Calculated properties

| Compound | Case | Functional | Remark | Mean Bader charge of Mg [e] | Mean Bader charge of Hf [e] | Mean Bader charge of O [e] |
|---|---|---|---|---|---|---|
| tetragonal (P42/nmc) HfO2 with Mg on 3.12% of the cation sites, compensating vacancies on 1.56% of the O sites and uncompensated vacancies on 3.12% of the O sites | stress-free, one quasi-random Hf31MgO61 cell | r2SCAN+rVV10 | the tetragonal cell is distorted, and is tetragonal only on average; the atoms moved further after the cell was relaxed, which leaves some stress | 1.77 | 2.65 | -1.38 |